Al₂Ga₃N₃As₂ (C2, #5), +3% equibiaxial strain in (001); HSE06; lattice constant a: 11.12 Å; lattice constant b: 5.054 Å; lattice constant c: 7.633 Å; density: 4.986 g/cm³; mean distance to the nearest neighbour: 2.068 Å; shortest distance from Ga to its first shell of neighbours: 2.021 Å
Ni₂SSe (P-4m2, #115); r2SCAN; lattice constant a: 3.385 Å; lattice constant c: 5.933 Å; density: 5.580 g/cm³; mean distance to the nearest neighbour: 2.226 Å
TiV₂CrC₄ (R3m, #160), +0.75% equibiaxial strain in (0001); r2SCAN; lattice constant a: 2.967 Å; lattice constant c: 28.79 Å; density: 5.669 g/cm³; mean distance to the nearest neighbour: 2.079 Å; shortest distance from Ti to its first shell of neighbours: 2.132 Å; longest distance from Ti to its first shell of neighbours: 2.139 Å
WSn3S4Se4 (R3m); r2SCAN; lattice constant a: 7.585 Å; lattice constant c: 18.21 Å; density: 5.404 g/cm³; mean distance to the nearest neighbour: 2.539 Å
ScAu₆Zn (C2/m, #12), chemically ordered, P4/mmm; PBEsol; lattice constant a: 8.225 Å; lattice constant b: 8.209 Å; lattice constant c: 4.016 Å; density: 15.83 g/cm³; mean distance to the nearest neighbour: 2.864 Å
MnAg₃ (P4/mmm, #123); PBEsol; lattice constant a: 4.003 Å; lattice constant c: 4.060 Å; density: 9.664 g/cm³; mean distance to the nearest neighbour: 2.830 Å; shortest distance from Mn to its first shell of neighbours: 2.830 Å; longest distance from Mn to its first shell of neighbours: 2.851 Å
Zr₂FeIr₂CoAl₂ (P-4m2, #115), uniaxial strain ∥ [001]: +1.5%; PBEsol; lattice constant a: 4.330 Å; lattice constant c: 6.265 Å; density: 10.40 g/cm³; mean distance to the nearest neighbour: 2.671 Å; shortest distance from Fe to its first shell of neighbours: 2.670 Å; longest distance from Fe to its first shell of neighbours: 2.671 Å
InAuAs2 (C2/m), +1.6% biaxial strain in the (001) plane; r2SCAN; lattice constant a: 11.76 Å; lattice constant b: 3.745 Å; lattice constant c: 4.335 Å; density: 8.434 g/cm³; mean distance to the nearest neighbour: 2.606 Å; shortest distance from As to its first shell of neighbours: 2.500 Å
Ti₂Pt₃ (Cmcm, #63), uniaxial strain ∥ [001]: +1.6%; r2SCAN; lattice constant a: 14.15 Å; lattice constant b: 4.725 Å; lattice constant c: 4.708 Å; density: 14.37 g/cm³; mean distance to the nearest neighbour: 2.633 Å; shortest distance from Pt to its first shell of neighbours: 2.610 Å
Cu₃InSn₃Bi (Pmm2, #25), P = 4.5 GPa; r2SCAN; lattice constant a: 4.382 Å; lattice constant b: 8.120 Å; lattice constant c: 4.777 Å; density: 8.507 g/cm³; mean distance to the nearest neighbour: 2.650 Å; shortest distance from Cu to its first shell of neighbours: 2.526 Å
HfTa₂TiO₈ (P2/m, #10), P = 5 GPa; r2SCAN; lattice constant a: 4.755 Å; lattice constant b: 3.080 Å; lattice constant c: 9.452 Å; density: 8.594 g/cm³; mean distance to the nearest neighbour: 1.996 Å; shortest distance from Hf to its first shell of neighbours: 2.047 Å
Hf₃SnS₅Se₃ (P3m1, #156); r2SCAN+rVV10; lattice constant a: 3.689 Å; lattice constant c: 24.11 Å; density: 6.146 g/cm³; mean distance to the nearest neighbour: 2.590 Å